## D0a MoNi3, +0.75% shear strain between [010] and [001]
RPBE results
density of electronic states g(E) within roughly 0.2 eV on either side of the Fermi level: 0.865 states/eV per atom
energy relative to the unstrained structure: 0.204 meV per atom
stress in shear: 0.737 GPa

## Al4AsGa4P7 (space group P3m1), +0.5% uniaxial strain along [0001]
PBEsol results
hole effective mass mh* harmonically averaged over directions: 0.273 m0
energy relative to the unstrained structure: 0.233 meV per atom
uniaxial stress (+ tensile, − compressive): 0.803 GPa